Simulation summary

Compound, Symmetry, Theory, Result
tetragonal FeCo4Al5, #123, DFT (r2SCAN), Fe-projected ⟨ω_ph⟩ 210 1/cm; Co-projected ⟨ω_ph⟩ 231 1/cm; Al-projected ⟨ω_ph⟩ 328 1/cm
K2AuSb, Cmcm, r²SCAN+rVV10, K-projected ⟨ω_ph⟩ 101 1/cm; Au-projected ⟨ω_ph⟩ 61 1/cm; Sb-projected ⟨ω_ph⟩ 106 1/cm
monoclinic Fe2Ge3O8, #12, r²SCAN+U, Fe-projected ⟨ω_ph⟩ 203 1/cm; Ge-projected ⟨ω_ph⟩ 284 1/cm; O-projected ⟨ω_ph⟩ 495 1/cm
Al3AsTe3, Cm, r²SCAN+rVV10, Al-projected ⟨ω_ph⟩ 283 1/cm; As-projected ⟨ω_ph⟩ 167 1/cm; Te-projected ⟨ω_ph⟩ 103 1/cm
trigonal MgZn2P2, #164, DFT (r2SCAN), Mg-projected ⟨ω_ph⟩ 172 1/cm; Zn-projected ⟨ω_ph⟩ 137 1/cm; P-projected ⟨ω_ph⟩ 260 1/cm
orthorhombic Ba2CaF6, #71, DFT (r2SCAN), Ba-projected ⟨ω_ph⟩ 113 1/cm; Ca-projected ⟨ω_ph⟩ 191 1/cm; F-projected ⟨ω_ph⟩ 230 1/cm
monoclinic LiCrW2O8, #15, r²SCAN+U, Li-projected ⟨ω_ph⟩ 287 1/cm; Cr-projected ⟨ω_ph⟩ 309 1/cm; W-projected ⟨ω_ph⟩ 197 1/cm; O-projected ⟨ω_ph⟩ 490 1/cm
orthorhombic SrGaAs, #62, r²SCAN+rVV10, average phonon frequency ⟨ω⟩ 130 1/cm; Debye temperature from the mean lattice vibrational frequency 250 K; width of the widest forbidden frequency range between phonon bands 0 1/cm; vibrational energy at 0 K 24.2 meV/atom; gravimetric heat capacity at constant volume (298 K) 0.311 J/(g K)
hexagonal LaAgO2, #194, DFT (r2SCAN), Ag-projected ⟨ω_ph⟩ 102 1/cm; La-projected ⟨ω_ph⟩ 130 1/cm; O-projected ⟨ω_ph⟩ 370 1/cm
C15 TiCr2, -, DFT (r2SCAN), Ti-projected ⟨ω_ph⟩ 240 1/cm; Cr-projected ⟨ω_ph⟩ 252 1/cm
monoclinic Ag2Ni3F8, #12, r²SCAN+U, Ag-projected ⟨ω_ph⟩ 86 1/cm; Ni-projected ⟨ω_ph⟩ 232 1/cm; F-projected ⟨ω_ph⟩ 295 1/cm
CaMg2, P63/mmc, DFT (r2SCAN), Ca-projected ⟨ω_ph⟩ 130 1/cm; Mg-projected ⟨ω_ph⟩ 173 1/cm
AgCd2AlO4, I-42m, DFT (r2SCAN), Ag-projected ⟨ω_ph⟩ 66 1/cm; Cd-projected ⟨ω_ph⟩ 119 1/cm; Al-projected ⟨ω_ph⟩ 462 1/cm; O-projected ⟨ω_ph⟩ 429 1/cm
ullmannite-type BiIrTe, -, DFT (r2SCAN), Bi-projected ⟨ω_ph⟩ 114 1/cm; Ir-projected ⟨ω_ph⟩ 131 1/cm; Te-projected ⟨ω_ph⟩ 151 1/cm
monoclinic In3AsP2, #9, r²SCAN+rVV10, In-projected ⟨ω_ph⟩ 122 1/cm; As-projected ⟨ω_ph⟩ 177 1/cm; P-projected ⟨ω_ph⟩ 290 1/cm
rhombohedral Ca2AsI, #166, r²SCAN+rVV10, Ca-projected ⟨ω_ph⟩ 168 1/cm; As-projected ⟨ω_ph⟩ 143 1/cm; I-projected ⟨ω_ph⟩ 67 1/cm